Ba2O6PbRu [P4/mmm]; HSE06; computed energy band gap: 0.00 eV
Hf3SnS8, sheet; vdW-DF-C09; computed energy band gap: 0.00 eV
Al3InO6 [Cm]; PBE; computed energy band gap: 2.52 eV
C5NbTa2W2 [C2/m]; PBEsol; computed energy band gap: 0.00 eV
Cu3In [Pm-3m]; PBE; computed energy band gap: 0.00 eV
CaO6Sn2Sr [P4/mmm]; LDA; computed energy band gap: 0.73 eV
spinel tin nitride; LDA; computed energy band gap: 0.18 eV [measured: band gap 1.55 eV (γ, spinel)]
KAgBr2 [P-3m1], at 1 GPa; PBE0; computed energy band gap: 3.79 eV
AlAu6F12Ga [R-3m]; revPBE; computed energy band gap: 0.16 eV
Ge2MoNbSi2 [Pm], -0.75% biaxial strain in the (001) plane; PBEsol; computed energy band gap: 0.00 eV
3R-tungsten disulfide [R3m]; HSE06@PBE; computed energy band gap: 1.35 eV [measured: optical gap 2.07 eV (3R)]
Ca4HfN4 [P-1], +2% biaxial strain in the (100) plane, other dimensions held; PBEsol; computed energy band gap: 1.16 eV
CaCu5-type Cu5Sr [P6/mmm], +4.5% biaxial strain in the (0001) plane, other dimensions held; r²SCAN; computed energy band gap: 0.00 eV
Ta2O5 (tantalum pentoxide) [C2/m]; HSE06@PBE; computed energy band gap: 4.99 eV [measured: Ta2O5 (phase not stated): band gap 3.9 eV]
Ge3N8Si2Zr [C2], +1.5% biaxial strain in the (001) plane; PBEsol; computed energy band gap: 1.71 eV
TlCaCl3 (thallium calcium chloride) [Pm-3m], on the lattice of CsCaCl3; AM05; computed energy band gap: 4.02 eV
Mg2GeO2Se2 [Cm], -4.5% uniaxial strain along [010]; HSE06@PBE; computed energy band gap: 1.43 eV
MgCoO2 [Pmn21], +2% biaxial strain in the (010) plane, other dimensions held; AM05 (remark: doubtful: so small a gap may close between the k-points); computed energy band gap: 0.03 eV
Pb7S4Se3 [R-3m], R-3m order with 14% unlike pairs; SCAN; computed energy band gap: 0.46 eV
Al5As2NP2 [R3m]; HSE03; computed energy band gap: 0.55 eV
Co2RhRu [P3m1], -1.5% biaxial strain in the (0001) plane; LDA; computed energy band gap: 0.00 eV
Pd5Sc [F-43m]; optB88-vdW; computed energy band gap: 0.00 eV
Al2As2BiIn2Sb [Pmm2], -1% uniaxial strain along [010]; LDA; computed energy band gap: 0.00 eV
Nb3O8W [Cmmm], +2% biaxial strain in the (010) plane, other dimensions held; LDA; computed energy band gap: 0.00 eV
AlIn2N4Sc [Pm]; HSEsol; computed energy band gap: 2.02 eV
CdPtSb3 [I4mm]; r²SCAN; computed energy band gap: 0.00 eV
Mo4Ru [I4/mmm], at 1.5 GPa; PBE; computed energy band gap: 0.00 eV
BN4Sc3 [Pm]; optB86b-vdW; computed energy band gap: 0.74 eV
Ge2Lu [Cmmm], +2% biaxial strain in the (100) plane, other dimensions held; r²SCAN; computed energy band gap: 0.00 eV [measured: unstrained Ge2Lu (ZrSi2 type, Cmcm): band gap 0 eV (a metal, no gap)]
AsCa2Cl [P3m1], -1.5% biaxial strain in the (0001) plane; HSE06@PBE; computed energy band gap: 2.26 eV
BaCu3O4 [Cmmm], +1% biaxial strain in the (001) plane; r2SCAN+D3(BJ); computed energy band gap: 0.00 eV
C5Ge2Si3 [P3m1], -1.5% biaxial strain in the (0001) plane; GFN1-xTB (tight binding); computed energy band gap: 2.63 eV